Computed values

PbRbCs<sub>2</sub>Br<sub>5</sub> [Immm] by r²SCAN+rVV10 -> electron effective mass along the a axis 0.10 m_e, effective mass of electrons along the crystallographic b axis 3.4 m_e
CuYO<sub>3</sub> [P6<sub>3</sub>cm] by r²SCAN -> average volume per atom 12 Å³ per atom